DFT results

crystal	system	method	migration barrier for O by vacancies in a neutral cell along the easiest path, by a learned potential [eV]
ilmenite-type magnesium metastannate	ion: O, by: vacancy, charge: 0, directions: 1	a learned potential (on structures that it relaxed and DFT didn't)	2.98